1. YBi3O4Se2 (space group Amm2): HSE06 energy relative to the composition-weighted average of Bi$_2$O$_2$Se and Y$_2$O$_2$Se in their I4/mmm forms 0.314 meV per atom